First-principles data

When B on Si's site next to P on Si's site in 4H-SiC (P63mc) (in its lowest form at each charge) is calculated with DFT-r2SCAN (remark: not checked against measurements), the lowest principal value of the force dipole tensor at defect charge q = 0 (positive when it dilates the crystal) is -13.1 eV, the intermediate eigenvalue of the elastic dipole tensor in charge state 0 (positive for lattice expansion) is -12.7 eV and the P1 in the 0 charge state (elastic dipole principal values ordered P1 ≥ P2 ≥ P3, positive for dilatation of the crystal) is -11.9 eV.